Computed values

Compound & System & Functional & Remark & Result \\
\hline
amorphous Al2O3 with 7.2 OH per nm² & reaction MoO2Br2 → MoO2Br* + Br* at a full inhibitor layer of bis(dimethylamino)dimethylsilane (bound by SiMe2(NMe2)2 + H* → SiC4H12N* + C2H7N; 1.8 per nm²), less one molecule per cell,, 1.11 nm² cell, gas at 10 Pa & transition-state theory on optB88-vdW//r²SCAN+rVV10 & not checked against measurements; one patch of a glass that a learned potential made; the slab has a lower form; with estimated vibrations & log10 of the rate constant from the adsorbed state in s⁻¹ at 400 °C 3.0 \\
clean copper (111) surface & reaction [C5H4N]* + Ru(dmbd)(CO)3 → [C5H4N]Ru(dmbd)(CO)2* + CO (Ru(dmbd)(CO)3 = tricarbonyl(2,3-dimethylbutadiene)ruthenium) at a full inhibitor layer of pyridine (bound by pyridine → C5H4N* + ½ H2; 4.7 per nm²), less one molecule per cell,, 1.48 nm² slab cell, gas phase at 10 Pa & transition-state theory on rev-vdW-DF2//r²SCAN+rVV10 & not checked against measurements; from a constrained structure, not a true saddle; with estimated vibrations & log10 of the rate constant from the adsorbed state in s⁻¹ at 250 °C -26.9 \\
a-HfO$_{2}$ with an OH site density of 6.7 sites/nm² & reaction O-H* + HfCl4 → O-HfCl3* + HCl at a full inhibitor layer of benzenethiol (bound by PhSH + OH* → C6H5S* + H2O; 4.2 per nm²), 1.19 nm² slab cell, gas phase at 10 Pa & transition-state theory on HSE06-D3(BJ)//r²SCAN+rVV10 & not checked against measurements; from a constrained structure, not a true saddle; one patch of a glass that a learned potential made; other bonds change too; with estimated vibrations & log10 of the rate constant from the adsorbed state in s⁻¹ at 250 °C -4.8 \\
a-SiO$_{2}$ with an OH site density of 4.1 sites/nm² & reaction O-[C5H13O2Si]* + Mo(NtBu)2(NMe2)2 → O-Mo(NtBu)2(NMe2)* + [C5H13O2Si]NMe2 (Mo(NtBu)2(NMe2)2 = bis(tert-butylimido)bis(dimethylamido)molybdenum) at a full inhibitor layer of trimethoxy(propyl)silane (bound by Si(nPr)(OMe)3 + H* → SiC5H13O2* + CH4O; 2.8 per nm²), less one molecule per cell,, 1.45 nm² slab cell, gas phase at 10 Pa & transition-state theory on ωB97M-V//r²SCAN+rVV10 & not checked against measurements; an unconfirmed saddle; one patch of a glass that a learned potential made; the slab has a lower form; with estimated vibrations & log10 of the rate constant from the adsorbed state in s⁻¹ at 250 °C -10.6 \\